Simulation summary

[optB88-vdW//r2SCAN+rVV10] amorphous HfO2 with 6.7 F per nm², reaction F* + Hf(MeCp)2Me(OMe) → OMe* + Hf(MeCp)2MeF (Hf(MeCp)2Me(OMe) = methoxo(methyl)bis(methylcyclopentadienyl)hafnium), 1.19 nm² cell (remark: r2SCAN+rVV10 missed its lab check on barriers; one patch of a glass that a learned potential made; the saddle may be that of another motion; the slab has a lower form): activation barrier from the adsorbed state = 0.86 eV, apparent barrier (transition state vs. separated reactants) = -1.17 eV
[rev-vdW-DF2//r2SCAN+rVV10] O-terminated TiN(111) with 1 ML O on the sites of the next N layer and H on 1/3 of the O atoms, reaction O-H* + Mo(C6H6)2 → O-Mo(C6H6)(C6H6·H)*, 0.93 nm² cell (remark: r2SCAN+rVV10 missed its lab check on barriers; a lower path may exist; the path was followed in a higher electronic state): activation barrier from the adsorbed state = 1.91 eV
[r2SCAN+rVV10] α-cristobalite SiO2(101) with 4.9 NH2 per nm², reaction Ru(tmm)(CO)3 → Ru(tmm)(CO)2* + CO (Ru(tmm)(CO)3 = tricarbonyl(trimethylenemethane)ruthenium), 1.63 nm² cell (remark: this method missed its lab check on barriers; a lower path may exist; the slab has a lower form; the surface is metastable, as it has a lower form): activation barrier from the adsorbed state = 1.60 eV, apparent barrier (transition state vs. separated reactants) = 1.03 eV